{"compound": "ZrNi4As2", "space_group": "P4_2/mnm", "method": "SevenNet-0 (machine-learned potential)", "average volume per atom [Å³/atom]": 13}